First-principles data

* gas-phase reaction CrCp2 + NH3 → CrCp(NH2) + CpH: ωB97M-V//PBE0-D3(BJ) (remark: not checked against measurements; a ground state's spin is unsure) free energy change ΔG for the reaction at 500 K, 1 bar 88 kJ/mol, free energy change ΔG for the reaction at 700 K, 1 bar 74 kJ/mol
* gas-phase reaction Rh(iPr-amd)3 + H2 → RhH(iPr-amd)2 + HiPr-amd, iPr-amd: N,N'-diisopropylacetamidinato: ωB97M-V//PBE0-D3(BJ) (remark: not checked against measurements) free energy change ΔG for the reaction at 500 K, 1 bar -5 kJ/mol, free energy change ΔG for the reaction at 700 K, 1 bar -33 kJ/mol
* gas-phase reaction Mo(CO)5(PF3) → Mo(CO)5 + PF3: ωB97M-V//PBE0-D3(BJ) (remark: this method missed its lab check) free energy change ΔG for the reaction at 500 K, 1 bar 68 kJ/mol, free energy change ΔG for the reaction at 700 K, 1 bar 32 kJ/mol